DFT results

the aqueous cleavage of the Si-N bond of Si(SiH3)(NH2)2-NHSiH3 (a cluster model of silicon-rich nitride) by HF (3 further explicit waters, etchant at 1 mol/L, associative path) was studied in PBE0-D3(BJ)/SMD//B3LYP-D4 (remark: this method missed its lab check), where its ΔG(TS5) vs. separated reactants (H transfer, 25 °C) equals -9.1 kJ mol⁻¹, its relative free energy ΔG of the adduct IM5 at 25 °C (separated reactants taken as zero) equals -11.1 kJ mol⁻¹ and its ΔG(separated reactants → product complex) at 25 °C equals -67.7 kJ mol⁻¹.
the reaction Ni(CH2CHCH2)* → Ni(CH2CHCH)* + H* on Si-terminated NiSi2(111) was studied in r²SCAN+rVV10//rev-vdW-DF2 (remark: the same calculation in rev-vdW-DF2 missed its lab check; the barrier may be too low, as DFT didn't follow the whole path), where its activation energy from the adsorbed reactant equals 2.01 eV.